First-principles data

Within RPBE//rev-vdW-DF2, the reaction AlH(CH3)2* → AlH(CH3)* + CH3* on Al-terminated γ-TiAl(110) precovered with 8.8 Cl per nm² (1.37 nm² cell) (remark: the surface itself rearranges; the layer rearranges into a lower form than its reference; it may split as it lands; the layer has a lower arrangement that the search missed; counts from the reactant's rearranged layer; the top may be too high, as its layer is in a higher form than the reactant's; the search may have missed a lower arrangement of the layer; may include a further rebuilding of the surface; the layer is metastable) is found to have an intrinsic activation energy of the surface step, from the adsorbed reactant of 1.25 eV.
interstitial H in a non-crystalline Al-Sn-Zn mixed oxide (Al:Sn:Zn = 1:2:4 by moles of metal) (mean over 4 sites with 1 Sn + 1 Zn around the site) was studied in HSE (remark: a learned potential made the glass; not checked against measurements; in r2SCAN it would probably ionise first at some sites), where its lowest barrier for a single H hop between metal atoms, charge state -1 equals 0.54 eV.
A native B interstitial in zinc blende BN (charge +1, D2d symmetry, local vibrational mode: the 2nd highest of 2, degenerate) was studied in RPBE at r2SCAN's lattice, where its ν_harm equals 1399 1/cm.
Within r2SCAN+rVV10, a free-standing ZrO2 slab (parent phase: tetragonal P42/nmc, orientation: (101), cation layers: 6) (indexed on a 3.6 × 3.6 × 5.2 Å cell, bare, doped with 1 La for Zr and 1 interstitial H per 45 Å² cell, dopants in the middle layers) (remark: not checked against measurements) is found to have a mean doping-induced bond-vector change in cation layer 1 from the surface, averaged over both faces of 0.17 Å, a mean doping-induced bond-vector change in cation layer 2 from the surface, averaged over both faces of 0.14 Å and a mean doping-induced bond-vector change in cation layer 3 from the surface, averaged over both faces of 0.24 Å.
a single Mn adatom on Cu(110) under 3% of biaxial compression was studied in r2SCAN+rVV10, where its energy change on exchange with a top-layer atom equals 0.007 eV.
Within r2SCAN+rVV10, AlN(0001) (0.75 ML OH and 0.25 ML H2O filling the Al top sites) + 8.0 HF adsorbed per nm² (1.00 nm² cell) (remark: a rebuilt layer, which a real surface needn't reach; the polar slab has an unscreened field; the starting surface has a lower form) is found to have a mean Bader charge before modification of surface Al bonded to 1 F of the added atoms of 2.52 e, a mean atoms-in-molecules (AIM) Bader charge after the modification for surface Al having 1 added F in its coordination shell of 2.54 e, an initial mean bond distance to back-bonded N neighbors, intact bonds, for surface Al that takes up 1 added F of 1.879 Å and a mean bond distance from surface Al carrying 1 added F to its back-bonded N neighbours, intact bonds, after modification of 1.892 Å.
the gas-phase abstraction RhCl(CO)2 + GeH3 → Rh(CO)2 + GeH3Cl was studied in ωB97M-V//ωB97X-D3(BJ) (remark: this method missed its lab check on transition metals' reaction enthalpies), where its enthalpy of reaction at 298 K equals -56.2 kJ/mol, its ΔG_rxn (100 °C, 1 bar) equals -53.3 kJ/mol, its ΔG_rxn (200 °C, 1 bar) equals -52.4 kJ/mol, its ΔG_rxn (300 °C, 1 bar) equals -51.5 kJ/mol and its ΔG_rxn (400 °C, 1 bar) equals -50.6 kJ/mol.
A free-standing (010) slab, 3 nm thick, of Ni1 Si1 [Pnma] (18 atomic layers, with 3.5 N atoms/nm² adsorbed in an ordered layer on the top face, 300 K, current along [100]) was studied in r²SCAN (remark: not checked against measurements), where its ballistic conductance per unit width for a Fermi level shift of -0.2 eV equals 18.5 G₀/nm, its ballistic conductance per unit width for a Fermi level shift of -0.1 eV equals 18.9 G₀/nm, its ballistic conductance per unit width for a Fermi level shift of +0.1 eV equals 21.6 G₀/nm and its ballistic conductance per unit width for a Fermi level shift of +0.2 eV equals 22.4 G₀/nm.
The reaction O(g) → O(surface) on 14.9 O/nm² adsorbed on the initially bare 4H-SiC (11-20) surface (1.07 nm² cell) was studied in HSE06//r2SCAN+rVV10 (remark: r2SCAN+rVV10 missed its lab check on metals; a lower structure may exist; a rebuilt layer, which a real surface needn't reach), where its avg. reaction energy, zero to current coverage equals -6.51 eV.
the dissociation of adsorbed SiH3Cl into adsorbed SiH2Cl and H on the Cl-covered, Si-terminated TaSi2(10-12) surface (9.2 Cl nm⁻²) (1.53 nm² cell) was studied in rev-vdW-DF2 (remark: the layer has a lower arrangement that the search missed; the barrier may be too high, as the path starts above the reactants' lowest state; the surface itself rearranges; counts from the reactant's rearranged layer; the top may be too high, as its layer is in a higher form than the reactant's; may include a further rebuilding of the surface; the layer is metastable), where its length of the breaking Si-H bond in the transition state equals 1.86 Å, its absolute value of the transition-state imaginary frequency, frozen slab equals 557 1/cm, its net adsorbate charge at the transition state from Bader analysis equals -0.27 e and its ZPVE correction to the forward barrier height equals -0.05 eV.
The P interstitial in O3 Pb1 Zr1 [Pbam] (with the pure elements as reservoirs) was studied in rev-vdW-DF2 with HSE06 band edges (remark: a lower state may be missing; not checked against measurements), where its formation energy with the Fermi level at midgap equals 1.65 eV and its defect charge state q (EF at midgap) equals 3 e.
Within RPBE, diffusion of the pair of substitutional Cl and a vacancy on Si sites in bulk fluorite CoSi2 (remark: not checked against measurements) is found to have an activation barrier for migration of 1.61 eV.
the gas-phase dissociative ionization e⁻ + GeCl2(NHMe2) → GeCl(NHMe2) + Cl⁺ + 2 e⁻ was studied in CCSD(T)//ωB97X-D3(BJ) (remark: not checked against measurements), where its reaction threshold energy from thermochemistry at 0 K equals 17.06 eV.
the gas-phase protolysis Al(C2H5)2(OH) + H2O → Al(C2H5)(OH)2 + C2H6 was studied in CCSD(T)//ωB97X-D3(BJ) (remark: the same calculation in ωB97M-V missed its lab check on activation energies), where its activation enthalpy at 298 K relative to the separated reactants on the singlet surface equals -8.9 kJ/mol.
A Xe atom (no bond to the surface) of reacted XeF2 (split into Xe (with no bond to the surface) and 2 × F (on Al)) on bare Al(111) (coverage 0.91 per nm²) was studied in PBEsol ΔSCF on r2SCAN+rVV10 geometries (remark: not checked against measurements; other products may be lower), where its work-function-corrected Xe 3d5/2 binding energy shift vs. Xe with 2 bonded F neighbours in XeF2 vapour (Φ of the adsorbate-free surface added) equals -5.15 eV.
Within HSE06 on r2SCAN geometries, β-Ga2O3 (C2/m) with Re on 8.33% of the Ga sites (3.2×10²¹ cm⁻³) (periodic array of neutral dopants, site beside 6 O, at the undoped r2SCAN lattice, no spin-orbit coupling) (remark: this method missed its lab check; other states lie between the host-like edges) is found to have a computed shift in bandgap energy from the undoped to the doped crystal (host-like band edges) of 0.311 eV.
Within HSE, Nb incorporated on the Zn sublattice in Te1 Zn1 [F-43m] (remark: spin-orbit coupling matters here, and is left out; less sure for a partly filled d or f shell; a charge may not be stable) is found to have a transition level (0/2-) above Ev of 2.24 eV and a transition level (0/2-) below Ec of 0.08 eV.
Within GGA-PBEsol, a single S adatom on Ti(0001) (remark: the program warned about an electronic state) is found to have a closest Ti separation at the energetically most favourable adsorption site of 2.35 Å, a perpendicular height over the clean surface's highest atom, in the most favorable site of 1.52 Å and an adatom local spin magnetic moment, magnitude, by Hirshfeld analysis at the energetically most favorable site of 0.01 Bohr magnetons.
an anatase TiO2 supercell of 16 formula units with 1 Dy and 1 Ta substituting for Ti (lowest arrangement found, stress-free, space group P1, the ideal anatase cell's axes a ≤ b, single domain at 0 K and fixed strain) was studied in LDA (remark: the same calculation in r2SCAN+rVV10 missed its lab check; a very soft mode makes the permittivity uncertain along one axis; the cell is polar, so this may be a frozen ferroelectric's response), where its lowest principal value of the static dielectric constant κ equals 24.9, its middle eigenvalue of the static dielectric tensor equals 49.6 and its largest eigenvalue of the static dielectric tensor equals 110.
Within r²SCAN, Li incorporated on the Si sublattice in Si2 Zr1 [Cmcm] (the lowest of the inequivalent sites) (remark: not checked against measurements) is found to have a solution energy of Li relative to bulk Li and bulk Si of 0.24 eV.
A free-standing 0.31 nm thick (010) film of RhSi [Pnma] (2 atomic layers, 300 K, current along [001]) was studied in PBEsol on rescaled r2SCAN geometries (remark: not checked against measurements; very sensitive to the Fermi level), where its ballistic conductance per unit width equals 1.94 G₀/nm, its ballistic conductance per unit cross-sectional area equals 0.489 ×10¹⁵ S/m², its (G_bal/A)/(G_bal/A)_bulk equals 2.04 and its (σ/τ)/(σ/τ)_bulk at equal constant τ equals 1.96.
An In atom (neighbours O at 2.09, 2.15, 2.21, 2.24, 2.26 and 2.45 Å; nearest metal In at 3.15 Å; 2.52 Å from the defect) at an O vacancy (charge +2; the missing O was bonded to 3 In; nearest metals In at 2.3 Å, In at 2.5 Å, In at 3.2 Å, In at 3.6 Å and In at 3.7 Å) in amorphous In-Zn-O with In:Zn = 5:1 was studied in r2SCAN ΔSCF (remark: not checked against measurements; a learned potential made the glass; includes a lasting rearrangement of the glass; without the cell's charged background, about 0.2 eV higher per unit of positive charge), where its In 3d core-level binding energy shift relative to the In average in the defect-free film equals 0.29 eV.
an intermediate of the gas-phase ligand exchange WH2Cl4 + BH3 → WH3Cl3 + BH2Cl (singlet, with both the old and the new bonds) was studied in PW6B95-D3(BJ)//ωB97X-D3(BJ) (remark: not checked against measurements), where its ΔH(298 K) relative to separated reactants equals -122.8 kJ/mol.
Within HSE06 on r2SCAN geometries, a Ga atom (bonded to 5 O; to 4 O without the defect; 3.33 Å from the defect) at an O vacancy (charge +2; the missing O was bonded to 3 In; nearest metals In at 1.8 Å, In at 2.1 Å, In at 2.5 Å, In at 3.3 Å and Ga at 3.3 Å) in amorphous In-Ga-O with In:Ga = 2:1 (remark: such values missed their lab check; a learned potential made the glass; includes a lasting rearrangement of the glass) is found to have a C_Q (e²qQ/h) of ⁷¹Ga of -15.8 MHz.